DFT results

transition-state theory on RPBE with r2SCAN+rVV10's prefactor run on a single Nb adatom on Ru(0001) (remark: the same calculation in r2SCAN+rVV10 missed its lab check on barriers) finished: adatom hop rate per path along the easy diffusion direction at 25 °C = 22000 s⁻¹, adatom hop rate per path along the easy diffusion direction at 100 °C = 920000 s⁻¹, adatom hop rate per path along the easy diffusion direction at 250 °C = 6.6e+07 s⁻¹, adatom hop rate per path along the easy diffusion direction at 400 °C = 7e+08 s⁻¹
B2GP-PLYP-D3(BJ)//ωB97X-D3(BJ) run on the gas-phase dissociative ionization e⁻ + SO(OH) → S(OH)⁺ + O + 2 e⁻ (remark: not checked against measurements) finished: thermodynamic threshold (T = 0 K) = 14.22 eV
RPBE run on Σ11 (441)/(-2-25)[1-10] asymmetric tilt grain boundary in bcc Mo (remark: the same calculation in r2SCAN missed its lab check) finished: γGB = 1.953 J/m2
r2SCAN on r2SCAN+rVV10 geometries run on SiO2(101) (α-cristobalite, 4.9 Si–CH3 nm⁻²), C atom (in C4F6; bonded to 2 C and F) of reacted hexafluorobutadiene (turned into C5H3F6 (with CH3 from the slab, on Si)), adsorbed at an areal density of 0.61/nm² (remark: other products may be lower) finished: ground-state partial charge on C from Bader analysis = 0.67 e, Bader charge on C in the core-hole state, including the charge of the hole = -0.49 e, core-hole-induced increase in the adsorbate's Bader electron count (overestimates CT) = 0.18
transition-state theory on optB88-vdW//r2SCAN+rVV10 run on TiN(111), with a full layer of O in the places of the next N, and H on one O in three, carrying the product of O-H* + MoO2Cl2 → O-MoO2Cl* + HCl, H2 adsorbed, A = 0.93 nm², P = 10 Pa (remark: not checked against measurements; includes a surface proton's move) finished: log10 of the fractional coverage of physisorbed or chemisorbed intact molecules in equilibrium with the gas at 250 °C, not counting reactions = -10.8
HISS run on N dangling bond (backed by three Ga) near the interface of SiO2 on the polar faces of GaN, 1.0 Å into the GaN from interface 2, the N face, (000-1), of GaN against SiO2, total charge 0, reaction: N• + H2 → N-H + H (remark: one path at one site in one model; not checked against measurements) finished: relative energy of the transition state (zero: separated neutral dangling bond and H2 gas molecule) = 1.30 eV, reaction energy at infinite separation of reactants and products = -0.20 eV
HSE06 (partly with r2SCAN force constants) + T-matrix and Boltzmann transport run on β-Ga2O3 (space group C2/m, monoclinic), Cu substituting for Ga (Cu_Ga), octahedral Ga site, neutral, 2 unpaired electrons, averaged over directions (remark: the same calculation in r2SCAN missed its lab check; leaves out scattering by the defect's spin or reorientation) finished: κ_lat(300 K) at a defect concentration of 1×10¹⁷ cm⁻³ = 16.2 W m-1 K-1, 300 K lattice thermal conductivity at a defect density of 1E18 cm-3 = 16.2 W m-1 K-1, κph (T = 300 K, n_def = 1 × 10¹⁹ cm⁻³) = 16.2 W m-1 K-1, phonon thermal conductivity at 300 K and a defect density of 1 × 10²⁰ cm⁻³ = 15.9 W m-1 K-1, 300 K lattice thermal conductivity at a defect density of 1E21 cm-3 = 13.8 W m-1 K-1
HSE06 ΔSCF on r2SCAN geometries run on low-density non-crystalline InGaZnO4 (mass density 4.75 g/cm³), O atom (neighbours Zn at 2.03 Å (which has 5 O), In at 2.04 Å (4 O), In at 2.13 Å (5 O); 2.52 Å from the defect) at an O vacancy (charge +2; the missing O was bonded to 3 In; nearest metals In at 2.2 Å, In at 2.3 Å, In at 2.6 Å, Ga at 3.3 Å and Zn at 3.7 Å) (remark: not checked against measurements; a learned potential made the glass; includes a lasting rearrangement of the glass; without the cell's charged background, about 0.2 eV higher per unit of positive charge) finished: ΔEB(O 1s) with respect to the pristine-film O average = 0.31 eV